First-principles data

* polar orthorhombic (Pca21) HfO2 with Al on 12.5% of the cation sites and compensating vacancies on 3.12% of the O sites, clamped to the polar phase's (111) plane at 0% biaxial strain, in its own lowest orientation, one quasi-random Hf28Al4O62 cell: DFT-PBEsol (remark: not checked against measurements; a more distorted form of the stress-free polar phase is lower) energy relative to the polar Pca21 film 0.0 meV per formula unit
* polar orthorhombic (Pca21) Hf0.5Zr0.5O2 with Be on 3.12% of the cation sites and compensating vacancies on 1.56% of the O sites, clamped to the polar phase's (111) plane at +2% biaxial strain, in its own lowest orientation, one quasi-random Zr16Hf15BeO63 cell: DFT-r2SCAN (remark: not checked against measurements) energy relative to the polar Pca21 film 0.0 meV per formula unit
* Zn:ZrO<sub>2</sub> in the antipolar Pbca phase, 3.12 cation% Zn, with compensating V_O on 1.56% of O sites, polar-phase (111) in-plane lattice, ε<sub>∥</sub> = 0%, this phase in its lowest-energy epitaxial orientation, single quasirandom Zr<sub>31</sub>ZnO<sub>63</sub> supercell: DFT-r2SCAN (remark: not checked against measurements) energy relative to the polar Pca21 film -3.5 meV per formula unit
* Pca2₁ HfO<sub>2</sub> with 3.12% Be on cation sites, compensated by vacancies on 1.56% of O sites, polar-phase (001) in-plane lattice, ε<sub>∥</sub> = 0%, this phase in its lowest-energy epitaxial orientation, single quasirandom Hf<sub>31</sub>BeO<sub>63</sub> supercell: r2SCAN+rVV10 (remark: not checked against measurements) energy relative to the polar Pca21 film -0.1 meV per formula unit
* tetragonal (P42/nmc) HfO2 with Y on 6.25% of the cation sites and Ta on 6.25% of the cation sites, clamped to the polar phase's (001) plane at 0% biaxial strain, in its own lowest orientation, one quasi-random Hf28Y2Ta2O64 cell: r2SCAN+rVV10 (remark: this method missed its lab check; the tetragonal cell is distorted, and is tetragonal only on average) energy relative to the polar Pca21 film 60.6 meV per formula unit
* (Y, Ta)-codoped t-Hf<sub>0.5</sub>Zr<sub>0.5</sub>O<sub>2</sub> (P42/nmc) with dopants on 6.25% and 6.25% of cation sites, respectively, polar-phase (001) in-plane lattice, ε<sub>∥</sub> = 0%, this phase in its lowest-energy epitaxial orientation, single quasirandom Hf<sub>14</sub>Zr<sub>14</sub>Y<sub>2</sub>Ta<sub>2</sub>O<sub>64</sub> supercell: DFT (LDA) (remark: the same calculation in r2SCAN+rVV10 missed its lab check) energy relative to the polar Pca21 film 36.0 meV per formula unit
* antipolar Pbca-ZrO<sub>2</sub> with 12.5% of the host cations replaced by cerium, polar-phase (111) in-plane lattice, ε<sub>∥</sub> = +2%, this phase in its lowest-energy epitaxial orientation, single quasirandom Zr<sub>28</sub>Ce<sub>4</sub>O<sub>64</sub> supercell: HSE06 on r2SCAN+rVV10 geometries (remark: not checked against measurements) energy relative to the polar Pca21 film 16.1 meV per formula unit
* Lu-doped monoclinic HfO<sub>2</sub> (P21/c) with Lu on 6.25% of cation sites and charge-compensating vacancies on 1.56% of O sites, polar-phase (111) in-plane lattice, ε<sub>∥</sub> = +2%, this phase in its lowest-energy epitaxial orientation, single quasirandom Hf<sub>30</sub>Lu<sub>2</sub>O<sub>63</sub> supercell: HSE06 on r2SCAN+rVV10 geometries (remark: not checked against measurements) energy relative to the polar Pca21 film 2.2 meV per formula unit
* antipolar orthorhombic (Pbca) ZrO2 with Gd on 12.5% of the cation sites and compensating vacancies on 3.12% of the O sites, clamped to the polar phase's (111) plane at 0% biaxial strain, in its own lowest orientation, one quasi-random Zr28Gd4O62 cell: DFT-r2SCAN (remark: not checked against measurements; a more distorted form of the stress-free polar phase is lower) energy relative to the polar Pca21 film -14.0 meV per formula unit
* Hf<sub>0.5</sub>Zr<sub>0.5</sub>O<sub>2</sub> in the antipolar orthorhombic Pbca structure with a non-compensated O vacancy content of 3.12% (per O site), polar-phase (111) in-plane lattice, ε<sub>∥</sub> = +2%, this phase in its lowest-energy epitaxial orientation, single quasirandom Hf<sub>16</sub>Zr<sub>16</sub>O<sub>62</sub> supercell: DFT-PBEsol (remark: not checked against measurements) energy relative to the polar Pca21 film -8.6 meV per formula unit
* t-phase ZrO<sub>2</sub> (P42/nmc) with 6.25% Er (cation-site basis) and 1.56% compensating O vacancies (O-site basis), polar-phase (001) in-plane lattice, ε<sub>∥</sub> = 0%, this phase in its lowest-energy epitaxial orientation, single quasirandom Zr<sub>30</sub>Er<sub>2</sub>O<sub>63</sub> supercell: DFT (LDA) (remark: the same calculation in r2SCAN+rVV10 missed its lab check) energy relative to the polar Pca21 film -3.6 meV per formula unit
* t-phase HfO<sub>2</sub> (P42/nmc) with 6.25% Gd (cation-site basis) and 1.56% compensating O vacancies (O-site basis), polar-phase (111) in-plane lattice, ε<sub>∥</sub> = +1%, this phase in its lowest-energy epitaxial orientation, single quasirandom Hf<sub>30</sub>Gd<sub>2</sub>O<sub>63</sub> supercell: DFT (LDA) (remark: the same calculation in r2SCAN+rVV10 missed its lab check; the tetragonal cell is distorted, and is tetragonal only on average) energy relative to the polar Pca21 film 18.6 meV per formula unit
* polar orthorhombic (Pca21) HfO2 with Y on 12.5% of the cation sites and compensating vacancies on 3.12% of the O sites, clamped to the polar phase's (001) plane at -2% biaxial strain, in its own lowest orientation, one quasi-random Hf28Y4O62 cell: DFT-r2SCAN (remark: not checked against measurements) energy relative to the polar Pca21 film -24.4 meV per formula unit
* Pca2₁ Hf<sub>0.5</sub>Zr<sub>0.5</sub>O<sub>2</sub> with 3.12% Sr on cation sites, compensated by vacancies on 1.56% of O sites, polar-phase (111) in-plane lattice, ε<sub>∥</sub> = 0%, this phase in its lowest-energy epitaxial orientation, single quasirandom Zr<sub>16</sub>Hf<sub>15</sub>SrO<sub>63</sub> supercell: DFT-r2SCAN (remark: not checked against measurements) energy relative to the polar Pca21 film 0.0 meV per formula unit
* polar orthorhombic (Pca21) HfO2 with Sn on 6.25% of the cation sites, clamped to the polar phase's (001) plane at 0% biaxial strain, in its own lowest orientation, one quasi-random Hf30Sn2O64 cell: DFT-r2SCAN (remark: not checked against measurements) energy relative to the polar Pca21 film 0.0 meV per formula unit
* P21/c ZrO<sub>2</sub> with 12.5% of the cations replaced by Ti, polar-phase (111) in-plane lattice, ε<sub>∥</sub> = 0%, this phase in its lowest-energy epitaxial orientation, single quasirandom Zr<sub>28</sub>Ti<sub>4</sub>O<sub>64</sub> supercell: r2SCAN+rVV10 (remark: not checked against measurements; the monoclinic phase is strongly distorted) energy relative to the polar Pca21 film 21.1 meV per formula unit